Co4AgAl5 (space group P4/mmm), (110) surface, 8.0 Å film | r2SCAN | mean distance to the closest neighbouring atom: 2.445 Å | z_max − z_min of the slab's atomic positions: 6.182 Å | shortest interatomic distance: 2.359 Å